HSE06 on r2SCAN+rVV10 geometries gives In-substituted GaN in the layered hexagonal phase, kept flat, with In at 33.3% cation-site occupancy (film constrained in plane to the (0001) net of the wurtzite phase, equibiaxial strain -2%, alloy modeled by one Ga₃₂In₁₆N₄₈ SQS) (remark: not checked against measurements) an energy difference from the wurtzite film, E − E_film(wurtzite) of 595.8 meV per formula unit.